First-principles data

Task: estimate the r²SCAN+rVV10//rev-vdW-DF2 result for the Rh(111) surface step CH<sub>3</sub>OH(a) → CH<sub>2</sub>OH(a) + H(a) (1.9 MeCp/nm² preadsorbed) (lateral cell area: 1.57 nm²) (remark: the same calculation in rev-vdW-DF2 missed its lab check on clean surfaces' barriers; the slab's lower magnetic state isn't used).
Answer: activation barrier from the adsorbed reactant 0.56 eV and reverse activation barrier from the separately adsorbed products 0.82 eV

Q: What does optB88-vdW//rev-vdW-DF2 give for the dissociation of adsorbed Al(CH<sub>3</sub>)<sub>3</sub> into adsorbed Al(CH<sub>3</sub>)<sub>2</sub> and CH<sub>3</sub> on I-precovered, Al-terminated θ-CuAl<sub>2</sub>(001) (6.8 I/nm²) (lateral cell area: 1.46 nm²) (remark: the same calculation in rev-vdW-DF2 missed its lab check on clean surfaces' barriers; the surface itself rearranges; the layer rearranges into a higher form than its reference, and a lower one may exist; only an estimate, as no saddle converged)?
A: The activation barrier from the adsorbed reactant is 0.72 eV and the reverse activation barrier from the separately adsorbed products is 0.81 eV.

Q: What does r²SCAN+rVV10//rev-vdW-DF2 give for the reaction Ni(iPr-dad)2* → Ni(CH3CH(CH3)NCHCHNC(CH3)CH3)(iPr-dad)* + H* on Al-terminated Ni2Al3(10-11) (iPr-dad: 1,4-diisopropyl-1,4-diazabutadiene) (remark: the same calculation in rev-vdW-DF2 missed its lab check; a reactant or product has no intact minimum)?
A: The activation barrier from the adsorbed reactant is 1.19 eV and the energy of the transition state relative to the gas-phase reactant is -1.49 eV.

Q: What does rev-vdW-DF2 give for cyclo[C(CHCH)CHCHCHCH]* + * → cyclo[C(CHC)CHCHCHCH]* + H* on RuAl(110) (Al/Ru-terminated) (remark: this method missed its lab check)?
A: The activation barrier from the adsorbed reactant is 0.59 eV.

Task: estimate the RPBE//rev-vdW-DF2 result for the reaction Ni(CH3CH(CH2)CH3)Cl* → Ni(CH3C(CH2)CH3)Cl* + H* on Al-terminated NiAl(100) (remark: the barrier may be too low, as DFT didn't follow the whole path).
Answer: activation barrier from the adsorbed reactant 0.38 eV

Q: What does rev-vdW-DF2 give for the reaction NiCp(NO)* → Ni(cyclo[CCHCHCHCH])(NO)* + H* on Si-terminated NiSi2(111) precovered with 15.6 Ni per nm² (lateral cell area: 1.15 nm²) (remark: this method missed its lab check on clean surfaces' barriers)?
A: The activation barrier from the adsorbed reactant is 0.71 eV and the energy of the transition state relative to the gas-phase reactant is -1.88 eV.

Q: What does r²SCAN+rVV10//rev-vdW-DF2 give for MoO<sub>2</sub>I<sub>2</sub>(ads) → MoO<sub>2</sub>I(ads) + I(ads) on Mo(321) at an I precoverage of 5.4 nm⁻² (lateral cell area: 1.11 nm²) (remark: the same calculation in rev-vdW-DF2 missed its lab check on clean surfaces' barriers; the layer rearranges into a higher form than its reference, and a lower one may exist; the saddle has no imaginary mode on a rigid slab)?
A: The activation barrier from the adsorbed reactant is 1.56 eV.

Q: What does r²SCAN+rVV10//rev-vdW-DF2 give for the dissociation step N<sub>2</sub>(a) → 2 N(a) over Ir(111) with an adlayer of 7.8 NH per nm² (lateral cell area: 1.03 nm²) (remark: the same calculation in rev-vdW-DF2 missed its lab check on clean surfaces' barriers; the layer rearranges into a higher form than its reference, and a lower one may exist; the layer has a lower arrangement that the search missed)?
A: The activation barrier from the adsorbed reactant is 3.66 eV.

Task: estimate the r²SCAN+rVV10//rev-vdW-DF2 result for SiBrCH<sub>3</sub>* → CH<sub>3</sub>* + SiBr* on the Si-terminated HfSi(210) surface (b < c < a) (remark: the same calculation in rev-vdW-DF2 missed its lab check).
Answer: activation barrier from the adsorbed reactant 1.42 eV

Q: What does r²SCAN+rVV10//rev-vdW-DF2 give for SiH<sub>3</sub>CH<sub>3</sub>* → CH<sub>3</sub>* + SiH<sub>3</sub>* on tetragonal WSi<sub>2</sub>(112) (Si-terminated) with 14.5 Si/nm² preadsorbed (lateral cell area: 1.24 nm²) (remark: the same calculation in rev-vdW-DF2 missed its lab check on clean surfaces' barriers; the surface itself rearranges; the layer rearranges into a lower form than its reference; an adsorbed state may be short-lived; the search may have missed a lower arrangement of the layer)?
A: The activation barrier from the adsorbed reactant is 1.92 eV.

Q: What does r²SCAN+rVV10//rev-vdW-DF2 give for decomposition of adsorbed CH<sub>3</sub>CH(CH)NCHCNC(CH<sub>3</sub>)CH<sub>3</sub> to adsorbed CH<sub>3</sub>C(CH<sub>3</sub>)NCCHN and adsorbed CH<sub>3</sub>CHCH on Co/Si-terminated CoSi<sub>2</sub>(110) (remark: the same calculation in rev-vdW-DF2 missed its lab check)?
A: The activation barrier from the adsorbed reactant is 0.75 eV.

Task: estimate the rev-vdW-DF2 result for the dissociation of adsorbed CHOH into adsorbed COH and H on Mo/Si-terminated tetragonal MoSi<sub>2</sub>(110) (remark: this method missed its lab check).
Answer: activation barrier from the adsorbed reactant 0.32 eV

Task: estimate the RPBE//rev-vdW-DF2 result for the reaction NiCl<sub>2</sub>* → NiCl* + Cl* on Ni-terminated δ-Ni<sub>2</sub>Si(100) (axes b < a < c) precovered with 13.4 Si per nm² (lateral cell area: 1.05 nm²) (remark: the surface itself rearranges; it may split as it lands; the saddle is mainly another motion than the bond's breaking).
Answer: activation barrier from the adsorbed reactant 0.22 eV

Q: What does RPBE//rev-vdW-DF2 give for the reaction AlH(N(CH3)3)* → Al(N(CH3)3)* + H* on Al-terminated D023-ZrAl3(110)?
A: The activation barrier from the adsorbed reactant is 0.34 eV.

Q: What does rev-vdW-DF2 give for the reaction Mo(NH3)Cp2* → MoCp2* + NH3* on Mo/N-terminated β-Mo2N(001) (remark: this method missed its lab check; an adsorbate's ring lies on the surface, and has nearly left its metal; the barrier may be far too high, as the path may not begin at the reactant's lowest pose)?
A: The activation barrier from the adsorbed reactant is 0.57 eV.

Task: estimate the rev-vdW-DF2 result for the reaction TiCp2(NH)* → TiCp2* + NH* on N/Ti-terminated TiN(100) (remark: this method missed its lab check).
Answer: activation barrier from the adsorbed reactant 2.48 eV